SiFI3(ads) → SiFI2(ads) + I(ads) on hexagonal MoSi2(10-11) (Si termination) was studied in harmonic transition-state theory on r²SCAN+rVV10//rev-vdW-DF2 (remark: the same calculation in rev-vdW-DF2 missed its lab check on barriers; an adsorbate has partly split; the surface itself rearranges), where its log10 of the backward rate constant in s⁻¹ (300 °C, per site at unit coverages) equals -6.9.
the bond-breaking step MoCl5* → MoCl4* + Cl* on oxygen-precovered molybdenum (110), 10.7 O nm⁻² (simulation cell of 1.12 nm² in the surface plane) was studied in harmonic transition-state theory on RPBE//rev-vdW-DF2 (remark: it may split as it lands; a ligand has nearly left the adsorbed molecule; the layer has a lower arrangement that the search missed; the layer rearranges into a higher form than its reference, and a lower one may exist; further bonds break past the saddle), where its log10 of the backward rate constant in s⁻¹ (300 °C, per site at unit coverages) equals -4.3.
the reaction H2* → 2 H* on Ru(0001) precovered with 1.9 dmbd per nm² (1.59 nm² cell, dmbd: 2,3-dimethylbutadiene) was studied in harmonic transition-state theory on r²SCAN+rVV10//rev-vdW-DF2 (remark: the same calculation in rev-vdW-DF2 missed its lab check on clean surfaces' barriers), where its log10 of the backward rate constant in s⁻¹ (300 °C, per site at unit coverages) equals 6.1 and its log10 of the reaction probability per collision from the gas (300 °C, if the layer doesn't block it) equals 0.0.
Within harmonic transition-state theory on RPBE//rev-vdW-DF2, the reaction Ti(CH3CH(CH3)O)4* → Ti(CH3CH(CH3)O)3* + CH3CH(CH3)O* on Si-terminated C49-TiSi2(021) (axes a < c < b) is found to have a log10 of the backward rate constant in s⁻¹ (300 °C, per site at unit coverages) of 4.2 and a log10 of the reaction probability per collision from the gas (300 °C) of -16.6.
Within harmonic transition-state theory on optB88-vdW//rev-vdW-DF2, the dissociation step *Rh(C2H4)2 → *Rh(C2H4) + *C2H4 on the (211) facet of Rh (remark: the same calculation in rev-vdW-DF2 missed its lab check on barriers; the barrier may be too low, as DFT didn't follow the whole path; an earlier saddle may be higher) is found to have a log10 of the backward rate constant in s⁻¹ (300 °C, per site at unit coverages) of 4.9.
Within harmonic transition-state theory on r²SCAN+rVV10//rev-vdW-DF2, the reaction SiH4* → SiH3* + H* on Ni/Si-terminated NiSi(111) precovered with 1.3 (Cp) per nm² (1.54 nm² cell) (remark: the same calculation in rev-vdW-DF2 missed its lab check on clean surfaces' barriers; the barrier may be too low, as DFT didn't follow the whole path) is found to have a log10 of the backward rate constant in s⁻¹ (300 °C, per site at unit coverages) of -0.1 and a log10 of the reaction probability per collision from the gas (300 °C, if the layer doesn't block it) of -0.4.
Within harmonic transition-state theory on optB88-vdW//rev-vdW-DF2, Al(CH3CH(CH3)O)(C2H5)2* → Al(C2H5)2* + CH3CH(CH3)O* on the Al-terminated Al3Ti(110) surface (remark: the same calculation in rev-vdW-DF2 missed its lab check on barriers; only an estimate, as no saddle converged; a reactant or product has no intact minimum) is found to have a log10 of the backward rate constant in s⁻¹ (300 °C, per site at unit coverages) of 8.5.